Calculated properties

* trigonal V₃Si₂O₉H₄ (P31m, No. 157): r2SCAN+U+rVV10 electron density of states mass 0.54 m_e, effective density of conduction states at 300 K 1e+19 per cm³, distance to the next conduction band of its spin 1.51 eV, hole mass 4.4 m_e, hole density of states mass 14 m_e, effective density of valence states at 300 K 1.4e+21 per cm³
* rhombohedral GeSb₂Se₄ (R-3m, No. 166): r2SCAN+rVV10 shifted to the HSE06 gap calculated onset above band gap 0.38 eV, onset of direct absorption at 10 per μm 1.20 eV, direct absorption at 589 nm 78 per μm, efficiency of an ideal solar cell 0.5 μm thick by direct absorption 8.8 %
* triclinic NiHI₃ (P-1, No. 2): r2SCAN+U+rVV10 field gradient Vzz (Ni) 2.31 ×10²¹ V/m², field gradient's asymmetry (Ni) 0.33, quadrupole coupling size (Ni) 9.06 MHz, highest NQR line (Ni) 4.61 MHz, field gradient Vzz (H) 1.07 ×10²¹ V/m², field gradient's asymmetry (H) 0.04
* monoclinic Au₄CuBa₇ (Cm, No. 8): r²SCAN states at Fermi level with spin-orbit coupling 0.66 per eV per atom